formula & space group & case & functional & remark & formation energy from the elements [eV/atom] & measured \\
\hline
AgMnPO$_5$ & P$\bar{1}$, no. 2 & - & r2SCAN & - & -1.83 & - \\
TiBr$_2$I$_2$ & Cmmm, no. 65 & - & rev-vdW-DF2 & - & -1.24 & - \\
Ca2Sn4Se3S3 & P2/m & - & SevenNet-l3i5 (machine-learned potential) & - & -0.92 & - \\
Zr$_3$RuZn$_2$ intermetallic & I4/mmm, no. 139 & I4/mmm ordering, 67% unlike pairs & MACE-MPA-0 (machine-learned potential) & - & -0.35 & - \\
NbHf$_2$Te$_3$SSe$_2$ & Cm, no. 8 & - & optB86b-vdW & doubtful: it includes the strain energy of another functional's geometry & -0.95 & - \\
MgZnGeO$_4$ & Cm, no. 8 & - & r2SCAN+rVV10 & doubtful: it includes the strain energy of another functional's geometry & -2.11 & - \\
zinc diphosphate & P2$_1$/c, no. 14 & - & r2SCAN+D3(BJ)-ATM & doubtful: it includes the strain energy of another functional's geometry & -2.20 & Zn2P2O7 (C2/c): formation enthalpy -600 kcal/mol, or -2.365 eV/atom (single crystal, 298.15 K) \\
barium silver chloride (BaAgCl$_6$) & R$\bar{3}$m, no. 166 & - & PBEsol & - & -1.07 & - \\
TaW$_4$Mo$_4$ intermetallic & I4/mmm, no. 139 & - & r2SCAN & - & -0.07 & - \\
Lu$_3$PtAu$_2$ intermetallic & P4/mmm, no. 123 & - & LDA & - & -1.01 & - \\
SnAsSe$_2$ & P2$_1$/m, no. 11 & - & HSE06 & doubtful: it includes the strain energy of another functional's geometry & -0.14 & - \\
PbSnO3 & P4/mbm & - & PBEsol & - & -1.48 & - \\
Mo4Co3Ir3 & P3m1 & - & MACE-MPA-0 (machine-learned potential) & - & 0.11 & - \\
Au2CdSiS3Te & Cm & - & HSE06 & - & -0.31 & - \\
AgCu$_7$ intermetallic & Fm$\bar{3}$m, no. 225 & - & optB86b-vdW & doubtful: it includes the strain energy of another functional's geometry & 0.06 & - \\
Li$_2$SiSeO$_6$ & R3, no. 146 & - & HSE06 & - & -1.76 & - \\